{"formula": "Cd6TiO8", "sg": "Fm-3m", "xc": "PBEsol", "calculated direct band gap [eV]": 0.186}
{"formula": "MnHg2PN4", "sg": "#42", "xc": "r2SCAN-L", "largest atomic spin magnetic moment [Bohr magnetons]": 3.500}